Simulation summary

We ran r²SCAN on cubic Rb2MgMnF6 (space group Fm-3m) and found that its magnetic moment is 0.0 μB/atom.

We ran r²SCAN on TlPtO3 (space group Fd-3m) and found that its magnetic moment is 0.0 μB/atom.